formula & case & functional & Zn–H distance (bond formed in the reaction) [Å] & Mayer bond order of the Zn–H bond formed in the reaction \\
\hline
reactant complex of the gas-phase ligand exchange TaH3Cp2 + Zn(C2H5)2 → TaH2(C2H5)Cp2 + ZnH(C2H5) & S = 0 & ωB97X-D3(BJ) & 1.94 & 0.21 \\